compound & symmetry & system & method & remark & result \\
\hline
RbNaH2O2 & Pm & N substituting for O (6-fold site), 1 in 12 & PBEsol & - & net spin magnetic moment per cell 1 μB \\
ZrHfSe₄ & - & neutral point defect V_Zr in a sheet, 24-atom cell & r2SCAN & doubtful & net spin magnetic moment per cell 2 μB \\
GeCrTe₃ & - & vanadium substituting for Cr in a sheet, 16.7% V & PBE & - & net spin magnetic moment per cell 17 μB; largest atomic spin magnetic moment 3.071 μB \\
zinc chromite & Fd3̄m, No. 227 & neutral point defect V_Zn, 28-atom cell & PBE & not the ground state & net spin magnetic moment per cell 22 μB; largest atomic spin magnetic moment 2.906 μB \\
ScSbS₃ & - & point defect Pb_Sc in a sheet, 14.3% Pb & PBEsol & doubtful & net spin magnetic moment per cell 0.993 μB \\
lead diiodide & - & point defect Bi_Pb in a sheet, 1 in 12 & r2SCAN & - & net spin magnetic moment per cell 1 μB; largest atomic spin magnetic moment 0.396 μB \\
TaFeLaKO₆ & P4mm, No. 99 & neutral point defect V_O (site 4 of 4), 30-atom cell & HSE06 & not the ground state & net spin magnetic moment per cell 11.23 μB; largest atomic spin magnetic moment 3.807 μB \\
t-hafnium dioxide & - & point defect La_Hf, under +0.75% of biaxial strain in the (001) plane, 1 in 8 & PBE & - & net spin magnetic moment per cell 1 μB; largest atomic spin magnetic moment 0.098 μB \\
thortveitite-type cadmium pyrovanadate & - & point defect P_O (site 1 of 3), 1 in 21 & r2SCAN+rVV10 & - & net spin magnetic moment per cell 1 μB; largest atomic spin magnetic moment 0.359 μB \\
MoW₃S₇Se & P3m1, No. 156 & neutral point defect V_W (site 3 of 3), 48-atom cell & PBE+D3(BJ) & doubtful & net spin magnetic moment per cell 0.131 μB; largest atomic spin magnetic moment 0.021 μB \\
aluminium nitride & - & point defect C_N, 12.5% C & PBEsol & - & net spin magnetic moment per cell 1 μB; largest atomic spin magnetic moment 0.194 μB \\
α-RbAlF4 & P4/mbm & Zn substituting for Al, 1 in 4 & PBE & - & net spin magnetic moment per cell 0.999 μB; largest atomic spin magnetic moment 0.224 μB \\